Calculated properties

| Crystal | Symmetry | Method | Result |
|---|---|---|---|
| Y-Pt-Au compound YPt2Au3 | Imm2 | r2SCAN | calculated band gap 0.00 eV |
| SrCa2MnBr8 | P2/m | HSE06 | calculated band gap 5.15 eV |
| C12H16N2OS | P-1 | r²SCAN+rVV10 | mean Bader charge (C) 0.20 e; mean Bader charge (H) 0.09 e; mean Bader charge (O) -1.22 e; mean Bader charge (N) -1.32 e; mean Bader charge (S) -0.03 e |
| Ni4Ir2In2C (nickel iridium indium carbide) | P4/mmm | r2SCAN | shear modulus 66.7 GPa; Young's modulus 181 GPa; Poisson ratio 0.35; density 12.4 g/cm³; hydrostatic bulk modulus 206 GPa; universal anisotropy index 1.9 |
| Sc-Rh-Cu compound Sc2RhCu | Pmma | r2SCAN | states at the Fermi level 0.52 per eV per atom |
| Ba2TeCl2 | P-3m1 | HSE06 | calculated least direct gap 4.02 eV; calculated band gap with spin-orbit coupling 3.48 eV; calculated least direct gap with spin-orbit coupling 3.83 eV |
| C14H14OSe | P-1 | r²SCAN with spin–orbit coupling | valence spin splitting 0.00 meV; valence spin splitting coefficient α 0.00 eV Å; conduction spin splitting 0.00 meV; conduction spin splitting coefficient α 0.00 eV Å |
| SnGe(PO4)2 | C2/m | r2SCAN | electron density of states mass 0.58 m_e; effective density of conduction states at 300 K 1.1e+19 per cm³; distance to the next conduction band 0.55 eV; hole mass 2.6 m_e; hole density of states mass 5.7 m_e; effective density of valence states at 300 K 3.4e+20 per cm³ |